First-principles data

| compound | symmetry | case | method | remark | result |
|---|---|---|---|---|---|
| AlCuSeTe | Cc | phosphorus incorporated on the tellurium sublattice, 1 of 10 replaced | HSE06 | - | calculated highest occupied to lowest unoccupied eigenvalue gap 0.000 eV |
| SnKSb | P6_3mc | neutral antimony self-interstitial, calculated in a cell of 24 atoms | PBEsol | - | calculated highest occupied to lowest unoccupied eigenvalue gap 0.000 eV |
| BiSbOS2 | P4/nmm | phosphorus incorporated on the sulfur sublattice (1-fold site), with 12.5% phosphorus | DD-r2SCANH | doubtful | calculated highest occupied to lowest unoccupied eigenvalue gap 0.000 eV; total magnetic moment per cell 0.500 Bohr magnetons; largest local magnetic moment (spin contribution) 0.120 Bohr magnetons |
| TaTlF6 | R-3 | cadmium incorporated on the thallium sublattice, 1 of 4 replaced | RS-DDH | - | calculated highest occupied to lowest unoccupied eigenvalue gap 3.555 eV; total magnetic moment per cell 1 Bohr magnetons; largest local magnetic moment (spin contribution) 0.449 Bohr magnetons |
| GaIr4Sc5 | P4/mmm | neutral antisite scandium on the iridium sublattice (site 1 of 2), calculated in a cell of 40 atoms | SOGGA11 | - | calculated highest occupied to lowest unoccupied eigenvalue gap 0.000 eV |
| SiGe | P6_3mc | neutral silicon vacancy defect (site 2 of 3), calculated in a cell of 36 atoms | revM06 | doubtful: the moment doesn't fit the electron count, so bands are partly filled on this k-mesh | calculated highest occupied to lowest unoccupied eigenvalue gap 0.000 eV; total magnetic moment per cell 1 Bohr magnetons; largest local magnetic moment (spin contribution) 0.190 Bohr magnetons |
| Cu2HgI4 | P-42m | - | HSE06 | - | calculated highest occupied to lowest unoccupied eigenvalue gap 1.411 eV |
| Li2FeBr4 | Cmmm | Cr substituting for Fe, 1 in 4 | HSE06 | doubtful: the run may have ended in a false, metastable or unconverged electronic or spin state | calculated highest occupied to lowest unoccupied eigenvalue gap 2.848 eV |
| In5Ga3Se4S4 | P3m1 | neutral In vacancy (site 1 of 5), 48-atom cell | HSE06+D3(BJ) | doubtful: a missing or small moment may come from starting with too little spin, or none | calculated highest occupied to lowest unoccupied eigenvalue gap 0.000 eV |
| AlGa5NP5 | Pm | neutral gallium vacancy defect (site 5 of 5), calculated in a cell of 24 atoms | HSE06 | doubtful: the moment doesn't fit the electron count, so bands are partly filled on this k-mesh | calculated highest occupied to lowest unoccupied eigenvalue gap 0.000 eV; total magnetic moment per cell 1.5 Bohr magnetons; largest local magnetic moment (spin contribution) 0.323 Bohr magnetons |
| BaZnS2O8 | P-3 | neutral S vacancy, 36-atom cell | PBEsol+SOC | - | calculated highest occupied to lowest unoccupied eigenvalue gap 1.691 eV |
| GaInCdO4 | Cm | copper incorporated on the cadmium sublattice, 1 of 4 replaced | PBEsol | - | calculated highest occupied to lowest unoccupied eigenvalue gap 0.000 eV |
| Ga2In2PSb3 | Amm2 | silicon incorporated on the gallium sublattice (next to 4 Sb), 1 of 8 replaced | HSE06 | - | calculated highest occupied to lowest unoccupied eigenvalue gap 0.000 eV |
| PbO | I4/m | copper incorporated on the lead sublattice, 1 of 12 replaced | RS-DDH | - | calculated highest occupied to lowest unoccupied eigenvalue gap 2.298 eV; total magnetic moment per cell 1 Bohr magnetons; largest local magnetic moment (spin contribution) 0.693 Bohr magnetons |
| K4Na2AsBi | P-6m2 | sulfur incorporated on the arsenic sublattice, 1 of 4 replaced | PBEsol | - | calculated highest occupied to lowest unoccupied eigenvalue gap 0.000 eV |
| Al2InBAs4 | R3m | neutral antisite boron on the arsenic sublattice (next to 3 Al and 1 In), calculated in a cell of 32 atoms | PBEsol | - | calculated highest occupied to lowest unoccupied eigenvalue gap 0.000 eV |
| β-As2Te3 | R-3m | chromium incorporated on the tellurium sublattice (3-fold site), 1 of 21 replaced | rVV10 | doubtful: the moment doesn't fit the electron count, so bands are partly filled on this k-mesh | calculated highest occupied to lowest unoccupied eigenvalue gap 0.000 eV |
| AlCoMn2 | F-43m | lead incorporated on the aluminum sublattice, 1 of 8 replaced | HSE06 | doubtful: the moment doesn't fit the electron count, so bands are partly filled on this k-mesh | calculated highest occupied to lowest unoccupied eigenvalue gap 0.000 eV; total magnetic moment per cell 65.75 Bohr magnetons; largest local magnetic moment (spin contribution) 3.786 Bohr magnetons |
| Ga5InP6 | Pmm2 | neutral antisite phosphorus on the gallium sublattice (site 3 of 3), calculated in a cell of 24 atoms | TM | - | calculated highest occupied to lowest unoccupied eigenvalue gap 0.000 eV |
| ZnCu2SiSe2Te2 | Fmm2 | - | LDA | - | calculated highest occupied to lowest unoccupied eigenvalue gap 0.000 eV |
| Ga8As3Sb5 | Amm2 | - | LDA | - | calculated highest occupied to lowest unoccupied eigenvalue gap 0.041 eV |
| LiNbO3-type TiZnO3 | - | iron incorporated on the titanium sublattice, 1 of 8 replaced | r2SCAN-L | - | calculated highest occupied to lowest unoccupied eigenvalue gap 0.000 eV |
| Sr2In4O7N | P1 | far pair | rev-vdW-DF2 | - | calculated highest occupied to lowest unoccupied eigenvalue gap 0.268 eV |
| NbTe2 | - | In substituting for Nb in a sheet, 1 in 12 | r2SCAN+rVV10 | - | calculated highest occupied to lowest unoccupied eigenvalue gap 0.000 eV |
| 1T-HfS2 | P-3m1 | iron incorporated on the hafnium sublattice, 1 of 9 replaced | HSE06 | - | calculated highest occupied to lowest unoccupied eigenvalue gap 0.452 eV; total magnetic moment per cell 2 Bohr magnetons; largest local magnetic moment (spin contribution) 2.811 Bohr magnetons |
| clinopyroxene MgGeO3 | - | gold incorporated on the magnesium sublattice (site 2 of 2), with 25% gold | r2SCAN | - | calculated highest occupied to lowest unoccupied eigenvalue gap 0.806 eV |
| Ge3Si4 | I-4m2 | neutral silicon vacancy defect (site 2 of 4), calculated in a cell of 28 atoms | HSE06 | - | calculated highest occupied to lowest unoccupied eigenvalue gap 0.000 eV |
| CoHgC4N4S4 | C2 | neutral hydrogen at an interstitial site, calculated in a cell of 28 atoms | PBEsol+U | - | calculated highest occupied to lowest unoccupied eigenvalue gap 0.665 eV |
| GaKH | C2/m | rubidium incorporated on the potassium sublattice, 1 of 24 replaced | PBEsol | - | calculated highest occupied to lowest unoccupied eigenvalue gap 0.000 eV |
| AgLaO | P4/nmm | - | HSEsol | - | calculated highest occupied to lowest unoccupied eigenvalue gap 0.000 eV |
| geikielite (TiMgO3) | - | palladium incorporated on the magnesium sublattice, 1 of 8 replaced | LDA+U | - | calculated highest occupied to lowest unoccupied eigenvalue gap 0.520 eV |
| 1T-PtS2 | P-3m1 | lithium incorporated on the platinum sublattice, 1 of 9 replaced | PBEsol | - | calculated highest occupied to lowest unoccupied eigenvalue gap 0.000 eV |